The (100) face of cubic V3Co [Pm-3n] (outermost layer half a layer of V, subsurface V2Co) was studied in r2SCAN, where its work function Φ equals 4.28 eV. Within r2SCAN, the (110) face of tetragonal W2Ga5 [P4/mbm] (outermost layer 2 Ga (out of WGa2), subsurface W (out of WGa2) and 2 Ga) is found to have a surface formation energy of 1.47 J m⁻².